{"compound": "MnTi3V8O28", "space_group": "R-3", "method": "DFT-r2SCAN", "largest atomic moment [μB]": 2.35, "magnetisation [T]": 0.00, "lead of parallel spins over the best other order [meV per magnetic atom]": -3}